DFT results

Ti2Os in P-3m1, trigonal by WC => total magnetic moment per atom 0.29 μ_B/atom
ZnSnO3 in C2/m, monoclinic by rVV10 => lowest zone-center optical phonon frequency (negative if imaginary) 95.60 1/cm
BeCdSSe in R3m, rhombohedral by HLE16 => orientationally averaged effective hole mass (harmonic average) 0.578 m_e
HfSnZrSe5Te in Cm, monoclinic by r²SCAN+D3(BJ) => density ρ 6.197 g cm⁻³, average distance from each atom to its closest neighbor 2.703 angstrom, cell parameter a 14.38 angstrom, length of lattice vector b 3.818 angstrom, lattice constant c 9.267 angstrom, conventional-cell β 106.4 degrees